First-principles data

| Compound | System | Theory | Remark | Result |
|---|---|---|---|---|
| Langmuir–Hinshelwood step AlH(CH$_3$)$_2$* + Ti(N(CH$_3$)$_2$)2Cl$_2$* → AlH(CH$_3$)$_2$Cl* + Ti(N(CH$_3$)$_2$)2Cl* on the Al-terminated Al$_3$Ti(110) facet | - | harmonic transition-state theory on RPBE//rev-vdW-DF2 | the program warned about an electronic state | log10 k$_{fwd}$ (s⁻¹ per site, unit coverages) at 200 °C 5.5; log10 k$_{fwd}$ (s⁻¹ per site, unit coverages) at 300 °C 6.9; log10 k$_{fwd}$ (s⁻¹ per site, unit coverages) at 400 °C 7.8; log10 of the reverse rate constant in s⁻¹ at 300 °C, per site at unit coverages 4.4 |
| reaction NiCp(NO)* → Ni(cyclo[CCHCHCHCH])(NO)* + H* on Si-terminated NiSi2(111) | - | harmonic transition-state theory on optB88-vdW//rev-vdW-DF2 | the same calculation in rev-vdW-DF2 missed its lab check on barriers; the barrier may be too low, as DFT didn't follow the whole path | log10 k$_{fwd}$ (s⁻¹) at 200 °C 0.4; log10 k$_{fwd}$ (s⁻¹) at 300 °C 2.6; log10 k$_{fwd}$ (s⁻¹) at 400 °C 4.1; log10 of the reverse rate constant in s⁻¹ at 300 °C, per site at unit coverages 0.0; log₁₀ of the surface reaction probability per collision from the gas phase at 300 °C -0.3 |
| reaction ScCp2* + AlH(CH3)2Cl* → Sc(CH3)Cp2* + AlH(CH3)Cl* on Al/Sc-terminated Al3Sc(111) | - | harmonic transition-state theory on RPBE//rev-vdW-DF2 | only an estimate, as no saddle converged | log10 k$_{fwd}$ (s⁻¹ per site, unit coverages) at 200 °C 1.4; log10 k$_{fwd}$ (s⁻¹ per site, unit coverages) at 300 °C 3.2; log10 k$_{fwd}$ (s⁻¹ per site, unit coverages) at 400 °C 4.5; log10 of the reverse rate constant in s⁻¹ at 300 °C, per site at unit coverages 8.1 |
| Al(C$_2$H$_5$)$_3$(ads) → Al(C$_2$H$_5$)$_2$(ads) + C$_2$H$_5$(ads) on RuAl(100) (Al termination, Al precoverage 14.9 nm⁻²) | lateral cell area: 1.07 nm² | harmonic transition-state theory on optB88-vdW//rev-vdW-DF2 | the same calculation in rev-vdW-DF2 missed its lab check on clean surfaces' barriers; an adsorbed state may be short-lived; the layer is metastable; no saddle, as the path falls straight to the products; may be too fast, as any rise to the separated fragments isn't counted | log10 k$_{fwd}$ (s⁻¹) at 200 °C 12.7; log10 k$_{fwd}$ (s⁻¹) at 300 °C 12.6; log10 k$_{fwd}$ (s⁻¹) at 400 °C 12.6 |
| the reaction Ta((CH3)3CN)(N(CH3)2)* → Ta((CH3)3CN)* + N(CH3)2* on Si-terminated TaSi2(10-12) | - | harmonic transition-state theory on r2SCAN+rVV10//rev-vdW-DF2 | the same calculation in rev-vdW-DF2 missed its lab check on barriers; the barrier may be too low, as DFT didn't follow the whole path | log10 k$_{fwd}$ (s⁻¹) at 200 °C -0.4; log10 k$_{fwd}$ (s⁻¹) at 300 °C 1.8; log10 k$_{fwd}$ (s⁻¹) at 400 °C 3.3; log10 of the reverse rate constant in s⁻¹ at 300 °C, per site at unit coverages 5.1 |
| reaction Al(dmap)(CH3)* → Al(CH3)* + dmap* on Al-terminated θ-CuAl2(001) | dmap: 1-dimethylamino-2-propoxide | harmonic transition-state theory on r2SCAN+rVV10//rev-vdW-DF2 | the same calculation in rev-vdW-DF2 missed its lab check on barriers; the surface itself rearranges | log10 k$_{fwd}$ (s⁻¹) at 200 °C 4.2; log10 k$_{fwd}$ (s⁻¹) at 300 °C 5.7; log10 k$_{fwd}$ (s⁻¹) at 400 °C 6.7; log10 of the reverse rate constant in s⁻¹ at 300 °C, per site at unit coverages 4.9 |
| reaction Al(CH3)3* + CuCl* → Al(CH3)3Cl* + Cu* on Cu(111) | - | harmonic transition-state theory on rev-vdW-DF2 | this method missed its lab check on barriers; the path may rise further; a lower minimum lies just before the saddle; only an estimate, as no saddle converged | log10 k$_{fwd}$ (s⁻¹ per site, unit coverages) at 200 °C 10.6; log10 k$_{fwd}$ (s⁻¹ per site, unit coverages) at 300 °C 11.1; log10 k$_{fwd}$ (s⁻¹ per site, unit coverages) at 400 °C 11.5 |
| the reaction AlH(hfac)* → AlH* + hfac* on Ir(111) | hfac: hexafluoroacetylacetonate | harmonic transition-state theory on optB88-vdW//rev-vdW-DF2 | the same calculation in rev-vdW-DF2 missed its lab check on barriers; a bond is so stretched that an adsorbate may be little more than its pieces | log10 k$_{fwd}$ (s⁻¹) at 200 °C -4.2; log10 k$_{fwd}$ (s⁻¹) at 300 °C -1.2; log10 k$_{fwd}$ (s⁻¹) at 400 °C 0.9 |
| bond-breaking step that turns adsorbed CH$_3$CNCH$_3$ into adsorbed CH$_3$NCCH$_2$ plus hydrogen adatom on Al/Ni-terminated NiAl(110) | - | harmonic transition-state theory on optB88-vdW//rev-vdW-DF2 | the same calculation in rev-vdW-DF2 missed its lab check on barriers | log10 k$_{fwd}$ (s⁻¹) at 200 °C 2.4; log10 k$_{fwd}$ (s⁻¹) at 300 °C 4.2; log10 k$_{fwd}$ (s⁻¹) at 400 °C 5.4; log10 of the reverse rate constant in s⁻¹ at 300 °C, per site at unit coverages 5.6 |
| the reaction CH3NH2* → CH3* + NH2* on Co/Si-terminated CoSi2(110) | - | harmonic transition-state theory on r2SCAN+rVV10//rev-vdW-DF2 | the same calculation in rev-vdW-DF2 missed its lab check on barriers | log10 k$_{fwd}$ (s⁻¹) at 200 °C -6.5; log10 k$_{fwd}$ (s⁻¹) at 300 °C -3.1; log10 k$_{fwd}$ (s⁻¹) at 400 °C -0.7; log10 of the reverse rate constant in s⁻¹ at 300 °C, per site at unit coverages -11.4; log₁₀ of the surface reaction probability per collision from the gas phase at 300 °C -8.9 |
| splitting of surface-bound OH into adsorbed hydrogen and oxygen atoms on Al/Rh-terminated RhAl(110) | - | harmonic transition-state theory on r2SCAN+rVV10//rev-vdW-DF2 | the same calculation in rev-vdW-DF2 missed its lab check on barriers | log10 k$_{fwd}$ (s⁻¹) at 200 °C 5.0; log10 k$_{fwd}$ (s⁻¹) at 300 °C 6.3; log10 k$_{fwd}$ (s⁻¹) at 400 °C 7.3; log10 of the reverse rate constant in s⁻¹ at 300 °C, per site at unit coverages 1.8 |
| SiClI$_2$* → SiClI* + I* on the Si-terminated tetragonal MoSi$_2$(112) surface | - | harmonic transition-state theory on optB88-vdW//rev-vdW-DF2 | the same calculation in rev-vdW-DF2 missed its lab check on barriers | log10 k$_{fwd}$ (s⁻¹) at 200 °C 12.0; log10 k$_{fwd}$ (s⁻¹) at 300 °C 12.0; log10 k$_{fwd}$ (s⁻¹) at 400 °C 12.1; log10 of the reverse rate constant in s⁻¹ at 300 °C, per site at unit coverages 7.9 |
| CCHCHCCHCHCHCO* fragmentation step giving CHCHCHCCHCHC* + CO* on an Rh(211) slab | - | harmonic transition-state theory on optB88-vdW//rev-vdW-DF2 | the same calculation in rev-vdW-DF2 missed its lab check on barriers | log10 k$_{fwd}$ (s⁻¹) at 200 °C 10.6; log10 k$_{fwd}$ (s⁻¹) at 300 °C 11.2; log10 k$_{fwd}$ (s⁻¹) at 400 °C 11.5; log10 of the reverse rate constant in s⁻¹ at 300 °C, per site at unit coverages -0.4 |
| reaction MoH2Cp2* → MoH2(Cp)* + (Cp)* on Mo(110) precovered with 1.1 (Cp) per nm² | lateral cell area: 1.75 nm² | harmonic transition-state theory on optB88-vdW//rev-vdW-DF2 | the same calculation in rev-vdW-DF2 missed its lab check on clean surfaces' barriers; it may split as it lands; the barrier may be far too high, as the path may not begin at the reactant's lowest pose; may be too fast, as any rise to the separated fragments isn't counted | log10 k$_{fwd}$ (s⁻¹) at 200 °C 8.2; log10 k$_{fwd}$ (s⁻¹) at 300 °C 9.1; log10 k$_{fwd}$ (s⁻¹) at 400 °C 9.7 |
| dissociation of Al(N(CH$_3$)$_2$)2F* into Al(N(CH$_3$)$_2$)2* and F* on Al/Ir-terminated IrAl(110) | - | harmonic transition-state theory on rev-vdW-DF2 | this method missed its lab check on barriers | log10 k$_{fwd}$ (s⁻¹) at 200 °C 2.3; log10 k$_{fwd}$ (s⁻¹) at 300 °C 4.3; log10 k$_{fwd}$ (s⁻¹) at 400 °C 5.7; log10 of the reverse rate constant in s⁻¹ at 300 °C, per site at unit coverages 10.8; log₁₀ of the surface reaction probability per collision from the gas phase at 300 °C 0.0 |
| elementary step CCCCC* → CCC* + C2* on Si-terminated RhSi(011) in the MnP structure (b < a < c setting) | - | harmonic transition-state theory on rev-vdW-DF2 | this method missed its lab check on barriers; a much lower path may exist | log10 k$_{fwd}$ (s⁻¹) at 200 °C -5.3; log10 k$_{fwd}$ (s⁻¹) at 300 °C -2.2; log10 k$_{fwd}$ (s⁻¹) at 400 °C 0.1; log10 of the reverse rate constant in s⁻¹ at 300 °C, per site at unit coverages 4.3 |